First-principles data

| compound | system | method | remark | result |
|---|---|---|---|---|
| α-cristobalite SiO2(101) with 4.9 single silanols per nm² | band of the Si-O stretch of O bonded to Hf and Si (mixed with the Hf-O stretch of O bonded to Hf and Si; one mode per cell) at the reacting site after the step O-HfCl3* + H2O → O-HfCl2(OH)* + HCl (earlier: HfCl4 binds at O-H and loses Cl as HCl), 1.6 nm² cell | DFT-PBEsol | such values missed their lab check in r2SCAN+rVV10; the product may have lower forms | harmonic vibrational wavenumber ν̃ 977 cm⁻¹ |
| gaseous TiFCl2 | name: dichlorofluorotitanium | ωB97M-V//ωB97X-D3(BJ) | not checked against measurements | adiabatic ionisation energy 9.30 eV; VEA 1.41 eV; adiabatic electron affinity (AEA) 1.84 eV; VDE (anion) 2.27 eV |
| gaseous InFBr⁻ | singlet, anion of: bromofluoroindium | ωB97X-D3(BJ) | - | zero-point energy EZP 0.044 eV |
| bare Cu2O(111) | ligand transfer O* + SOCl2 → O-SOCl* + Cl*, which hands Cl to a top Cu atom (originally bonded to 1 O), 1.24 nm² cell | r2SCAN+rVV10 | not checked against measurements; a higher saddle may lie on the way; a lower path may exist; the path was followed in a higher electronic state; the saddle covers only a later part of the step; the saddle covers only part of the step; the saddle may be that of another motion | Ea,rev 1.03 eV |
| amorphous In-Ga-Zn oxide (In:Ga:Zn = 2:1:1) | In atom (bonded to 5 O at 2.08 to 2.20 Å), defect-free, quenched sample 6 | LAK on r2SCAN geometries | such values missed their lab check, which had only other elements; a learned potential made the glass | ¹¹⁵In C_Q 73 MHz |
| polar Pca2₁ HfO2 with cation-site Sc and anion-site H fractions of 3.12% and 1.56% respectively | stress-free, one quasi-random Hf31ScO63H cell | r2SCAN+rVV10 | - | volume per cation site 33.07 Å^3; d_polar, anion average, referenced to fluorite sites 0.284 angstrom |
| amorphous 1:3:6 indium-gallium-zinc oxide | Ga atom (neighbours O at 1.82, 1.83, 1.91 and 2.21 Å; nearest metal Zn at 3.02 Å; 1.85 Å from the defect) at an O vacancy (charge +1; the missing O was bonded to 1 Ga and 2 Zn; nearest metals Zn at 1.8 Å, Ga at 1.8 Å, Ga at 2.8 Å, Zn at 2.9 Å and Zn at 3.4 Å) | DFT-r2SCAN | not checked against measurements; a learned potential made the glass; it may ionize in a larger cell; this method's Ga and In couplings were 30 to 70% too small in two measured radicals; the isotropic part lacks core polarization; this form is never the stable one in HSE06 | ⁶⁹Ga isotropic hyperfine coupling constant 819 MHz; ⁶⁹Ga principal hyperfine coupling (smallest in magnitude) 783 MHz; ⁶⁹Ga hyperfine coupling Ayy (intermediate-magnitude principal value) 784 MHz; largest-magnitude ⁶⁹Ga A-tensor principal component 889 MHz |
| Mo/Si-terminated A15 Mo3Si(100) under a thin melt-quenched Al2O3 layer | layer of 52 atoms per nm², mean of 2 samples, 95 Å² surface cell | LAK + Boltzmann transport | the same calculation in r2SCAN missed its lab check on pure metals; a learned potential made the layer | fraction of drift momentum lost in surface scattering, 1 - p (0 if specular) 0.536; surface-scattering contribution to the resistivity–thickness product per surface, thick-film limit, averaged over current directions 10.80 μΩ cm nm; Δρ·t per surface in the large-thickness limit (current along the higher-conductivity of two perpendicular in-plane axes) 10.78 μΩ cm nm; single-surface Δρ × thickness of a thick film, current along the less conductive of two orthogonal surface axes 10.82 μΩ cm nm |
| bilayer of H-MoSTe (S-Mo-Te from the bottom) on WSe2 with its upper layer shifted 1/6 of the cell's long diagonal from AbA AcA stacking | sites lettered from the bottom, anions in capitals, strained to a common lattice, AbA BaB is at 1/3 | r2SCAN+rVV10 | not checked against measurements | relative stacking energy (AbA BaB set to zero) 46.75 meV per unit cell; spacing of the atomic planes bounding the van der Waals gap 3.489 angstrom; electrostatic potential jump from the vacuum below to the vacuum above 1433.6 mV |
| gaseous ZnEt2(NH3) | name: amminediethylzinc | ωB97M-V without VV10//ωB97X-D3(BJ) | not checked against measurements | average static electronic dipole polarizability 13.6 Å^3 |
| SiMe3Cl adsorbed on bare NiAl(110) | coverage 1.08 per nm², intact | r2SCAN+rVV10 | - | surface distortion energy 0.00 eV; deformation energy of the adsorbate 0.01 eV; adsorbate-slab interaction energy, excluding deformation energies -0.43 eV; nonlocal dispersion contribution to the adsorption energy -0.30 eV |
| bare cubic TaN(100), distorted | O atom (bonded to H and O; donating an H bond to N) of intact adsorbed H2O2, coverage 0.65 per nm² | RPBE ΔSCF on r2SCAN+rVV10 geometries | its lab check passed, but had no case like this; the thin slab distorts; the surface is metastable, as it has a lower form; the slab is probably too thin, so it may be 0.4 eV off; at best metastable, as a reacted form is lower | O 1s BE (vs. EF, one-point calibration to experiment) 531.82 eV |
| acidic Si–N hydrolysis (cluster: Si(NH2)3-N(CH3)2, model for: SiCN, etchant: aq. H3O⁺) | 3 further explicit waters, etchant at 1 mol/L, associative path | ωB97M-V/C-PCM//B3LYP-D4 | this method missed its lab check | relative Gibbs energy of the pre-reactive complex (25 °C, separated reactants as zero) -47.8 kJ/mol; G(TS1) − G(separated reactants) for Si–O formation at 25 °C -10.1 kJ/mol; Gibbs free energy at 25 °C of adduct intermediate Int1 referenced to the infinitely separated reactants -18.5 kJ/mol; ΔG(separated reactants → TS2) at 25 °C with 3 H transfers in TS2 -5.3 kJ/mol; ΔG of the second intermediate vs. separated reactants (adduct, 25 °C) -96.5 kJ/mol; Gibbs energy of the third activated complex (breaking of the Si-N bond and transfer of H) minus that of the separated reactants at 25 °C -62.9 kJ/mol |
| the gas-phase dissociative electron attachment e⁻ + CFCl2Br → CFCl2⁻ + Br | - | PBE0-D3(BJ)//ωB97X-D3(BJ) | not checked against measurements | thermodynamic threshold energy at 0 K 0.59 eV |
| OH-terminated amorphous HfO2 (6.7 OH nm⁻²) | butyl(dimethylamino)dimethylsilane adsorbed, 1.19 nm² cell, gas at 10 Pa | transition-state theory on optB88-vdW//r2SCAN+rVV10 | not checked against measurements; crowded by its periodic images; one patch of a glass that a learned potential made | common logarithm of the fraction of sites occupied by the intact molecule at equilibrium at 250 °C, disregarding reactions -2.9 |
| the reaction SiClCH2CHCH2* → CH2CHCH2* + SiCl* on Si-terminated NiSi2(111) | - | harmonic transition-state theory on r2SCAN+rVV10//rev-vdW-DF2 | the same calculation in rev-vdW-DF2 missed its lab check on barriers | log10 kf(200 °C) in s⁻¹ 5.9; log10 kf(300 °C) in s⁻¹ 7.4; log10 kf(400 °C) in s⁻¹ 8.4; 300 °C reverse rate constant per site at unit coverages, log10(k/s⁻¹) 11.8 |